Task: estimate the r²SCAN+rVV10 result for a P4mm PbTiO3(001) ferroelectric capacitor with RuO2-terminated SrRuO3(001) top and bottom electrodes in short circuit (17 cation planes thick, ending in PbO, at -1% biaxial strain, cubic perovskite SrRuO3 strained to fit the film, abrupt single-domain model, at the interface that the polarization points toward) (remark: not checked against measurements).
Answer: interfacial Pb–Ru contact density (Pb in the film, Ru in the electrode) 27.1 per nm², shortest Pb(film)–Ru(electrode) distance 3.26 Å, mean separation of film Pb and electrode Ru atoms in contact across the interface 3.26 Å, interfacial Pb–Sr contact density (Pb in the film, Sr in the electrode) 6.8 per nm², shortest Pb(film)–Sr(electrode) distance 3.90 Å and mean separation of film Pb and electrode Sr atoms in contact across the interface 3.90 Å

Q: What does harmonic transition-state theory on RPBE//rev-vdW-DF2 give for ScI3* + H* → ScI2* + HI* on Al3Sc(111) (Al/Sc termination) (remark: no saddle, and the path may rise further)?
A: The common logarithm of the rate constant of the forward reaction in s⁻¹ per site, at 200 °C and unit coverages is -10.2, the common logarithm of the rate constant of the forward reaction in s⁻¹ per site, at 300 °C and unit coverages is -5.9 and the common logarithm of the rate constant of the forward reaction in s⁻¹ per site, at 400 °C and unit coverages is -2.8.

Task: estimate the RPBE//rev-vdW-DF2 result for the reaction cyclo[C(C)CCCHCHCH]* → CCCHCHCHCC* on Ru(10-15) (remark: not checked against measurements).
Answer: energy of reaction with all species adsorbed separately -0.37 eV

Task: estimate the GGA-PBEsol result for wurtzite Al0.67Sc0.33N with Gd on 8.33% of the cation sites (stress-free, one quasi-random Al28Sc16Gd4N48 cell) (remark: the same calculation in HSE06 missed its lab check; 4f levels left out).
Answer: theoretical band-gap energy (counting any defect levels) 2.97 eV

Q: What does rev-vdW-DF2//r²SCAN+rVV10 give for the reaction InCp → In* + C5H5* (InCp = (cyclopentadienyl)indium) on amorphous Al2O3 with 7.2 OH per nm² (1.11 nm² cell) (remark: r2SCAN+rVV10 missed its lab check on barriers; a higher saddle may lie on the way; one patch of a glass that a learned potential made; other bonds change too; the slab has a lower form)?
A: The ΔE‡ relative to the separated reactants is 0.12 eV.

Q: What does r²SCAN give for off-center Cl on Zr's site in Zr2Si in I4/mcm (remark: not checked against measurements)?
A: The formation energy relative to the most stable Cl site in the extreme Zr-rich limit, where a native defect has zero formation energy is 5.39 eV, the formation energy relative to the most stable Cl site in the extreme Si-rich limit, where a native defect has zero formation energy is 0.00 eV and the ΔEf relative to the most stable Cl site (midpoint chemical potentials) is 2.39 eV.

Q: What does r²SCAN give for interstitial C at the asymmetric 104° grain boundary (2 -3 5)/(-1 0 -1) in MnP-type NiSi (site ranked 3 of 147 from the most stable by a learned potential, 0.79 solute atoms per nm²) (remark: may depend on the cell's size)?
A: The shortest C–Si interatomic distance is 1.96 Å, the Bader charge of the C solute is -2.24 e and the V_Vor of solute C is 10.3 Å³.

Q: What does r²SCAN + T-matrix and Boltzmann transport give for a tin-for-zirconium substitution in m-ZrO2 (neutral, 1e20 defects/cm³, averaged over directions) (remark: this method missed its lab check; the host's anharmonic force constants fit less well than usual)?
A: The thermal conductivity (lattice part, 200 K) is 15.0 W/mK, the thermal conductivity (lattice part, 400 K) is 7.49 W/mK and the thermal conductivity (lattice part, 600 K) is 5.24 W/mK.

Q: What does r²SCAN+rVV10 give for wurtzite AlN with Mg on 4.17% of the cation sites and Ta on 2.08% of the cation sites (stress-free, one quasi-random Al45Mg2TaN48 cell) (remark: not checked against measurements)?
A: The unit-cell dimension a is 3.123 Å and the unit-cell parameter c is 4.985 Å.

Q: What does r²SCAN give for a Ga atom (neighbours O at 1.90, 1.90, 1.97 and 2.09 Å; H at 1.56 Å; nearest metal Ga at 2.92 Å; 1.56 Å from the defect) at interstitial H (charge -1; as H on metal; nearest metals Ga at 1.6 Å, Ga at 2.5 Å, Ga at 2.8 Å, Ga at 3.0 Å and Ga at 3.3 Å) in amorphous Ga-Zn oxide (Ga:Zn = 5:1) (remark: not checked against measurements; a learned potential made the glass; usually not the lowest form at this charge; without the cell's charged background, about 0.2 eV higher per unit of positive charge; with the core hole its sign may differ)?
A: The initial-state ΔBE(Ga 1s) vs. the Ga mean in the defect-free film is -0.53 eV and the defect-induced initial-state shift in the Ga 1s binding energy of the same atom is -0.72 eV.

Q: What does rev-vdW-DF2 give for the elementary step *Al(N(CH3)2)2F → *Al(N(CH3)2)F + *N(CH3)2 over the Al-terminated Al3Ta (110) facet?
A: The breaking Al-N bond distance at the TS is 2.76 Å, the ν‡ (magnitude of the imaginary frequency, fixed slab) is 184 1/cm, the net charge on the adsorbate at the saddle point (Bader partitioning) is -1.16 e and the change in forward activation energy on including zero-point energy is -0.02 eV.

Q: What does r²SCAN+rVV10//rev-vdW-DF2 give for the reaction MoOF4* + SiH3* → MoOF3* + SiH3F* on Mo(110) (remark: the same calculation in rev-vdW-DF2 missed its lab check)?
A: The activation energy relative to the separately adsorbed reactants is 0.43 eV.

Task: estimate the rev-vdW-DF2 result for the Si-terminated (210) surface of HfSi (indexed with b < c < a) with a layer of adsorbed C atoms (1.07 nm² cell) (remark: not checked against measurements; the surface itself rearranges).
Answer: average formation energy per adsorbate with respect to CH4 and H2 gases, 0.9 adsorbates/nm² 2.07 eV, average formation energy per adsorbate with respect to CH4 and H2 gases, 3.7 adsorbates/nm² 2.00 eV, average formation energy per adsorbate with respect to CH4 and H2 gases, 5.6 adsorbates/nm² 1.98 eV, average formation energy per adsorbate with respect to CH4 and H2 gases, 7.5 adsorbates/nm² 2.01 eV, average formation energy per adsorbate with respect to CH4 and H2 gases, 8.4 adsorbates/nm² 2.05 eV and average formation energy per adsorbate with respect to CH4 and H2 gases, 11.2 adsorbates/nm² 2.13 eV

Task: estimate the HSE06 ΔSCF on r²SCAN+rVV10 geometries result for a C atom (in C5H13O2Si; bonded to 2 H and 2 C) of the adsorbed product of the step O-H* + Si(nPr)(OMe)3 → O-Si(nPr)(OMe)2* + MeOH on amorphous SiO2 surface at a coverage of 4.1 OH per nm² (coverage 0.69 per nm²) (remark: its lab check passed, but had no case like this; one small patch, and a learned potential made the glass; the surface is metastable, as it has a lower form; the product may have lower forms).
Answer: C 1s binding energy (referenced to the vacuum level of the adsorbate-free surface, calibrated to one measured line) 290.89 eV

Task: estimate the r²SCAN+rVV10 result for a 3-layer stack of WSi2N4 in AbBcBbA BcCaCcB CaAbAaC stacking (sites lettered from the bottom, anions in capitals) (remark: not checked against measurements).
Answer: atom-averaged electrostatic potential of layer 2 minus that of layer 1 (counting from the bottom) 135.6 mV, Δne transferred upwards from layer 1 to layer 2 -2.70 ×10¹² cm⁻², atom-averaged electrostatic potential of layer 3 minus that of layer 2 (counting from the bottom) 128.9 mV and Δne transferred upwards from layer 2 to layer 3 -2.70 ×10¹² cm⁻²

Q: What does r²SCAN+rVV10 give for tetrakis(dimethylamido)hafnium adsorbed on a full inhibitor layer of methanethiol (bound by MeSH + OH* → CH3S* + H2O; 3.3 per nm²) on amorphous HfO2 with 6.7 OH per nm² (1.19 nm² cell) (remark: not checked against measurements; one patch of a glass that a learned potential made)?
A: The E_ads of the molecule (negative = bound) is -1.10 eV.